Compound  Symmetry  Case  experiment  Theory  Remark  Result
ordered YAlGe0.5Si0.5  Amm2  under 8 GPa pressure  -  PBEsol  -  mean density of states in a window of roughly ±0.2 eV centred on EF 0.270 states/eV per atom
Ca2BiTaO6  I4/m  at 5 GPa  -  LDA  -  volume 13.2 Å3/atom
HfZrSe4  Pc  -2% biaxial strain in the (010) plane  -  HSE06@PBE  -  calculated band-gap energy 1.40 eV
ordered In0.5Al1.5O3  Pm  -  -  rSCAN  doubtful: it includes the strain energy of another functional's geometry  ΔHf -2.67 eV atom⁻¹
ordered TiSe0.5Te1.5  P3m1  -  -  PBE+D3(BJ)  -  volume 24.9 Å3/atom
CdSnSeTe  P3m1  -  -  PET-MAD-S 1.6 (machine-learned potential)  without LO-TO splitting  top zone-centre optical mode 152 cm-1
CoO6Rb2Te2  C2/m  -  -  PBE+U  -  calculated gap between occupied and unoccupied bands at the sampled k-points (may overestimate the band gap, reported as 0 below 0.1 eV) 3.09 eV
TiSiC2  P3m1  -  -  PBE  -  calculated direct band gap 1.365 eV
InAlN2  P3m1  +1% uniaxial strain along [0001]  -  PET-MAD-S 1.6 (machine-learned potential)  -  total energy per atom referenced to zero strain 1.177 meV atom⁻¹; uniaxial normal stress (compression negative) 2.908 GPa
CuPt-type In0.5Ga0.5P  -  under biaxial strain of -3.6% in the (10-10) plane, other dimensions fixed  unstrained In0.5Ga0.5P (CuPt-ordered, R3m): band gap 1.85 eV (298 K, ordered alloy, smallest gap observed)  RPBE  -  calculated band-gap energy 0.86 eV
intermetallic Ag2InSn  P3m1  -1% biaxial strain parallel to (0001)  -  r²SCAN  doubtful  mean density of states in a window of roughly ±0.2 eV centred on EF 0.294 states/eV per atom
ordered Hf0.5Zr0.5WRe  Imm2  -  -  revTPSS  -  calculated band-gap energy 0.00 eV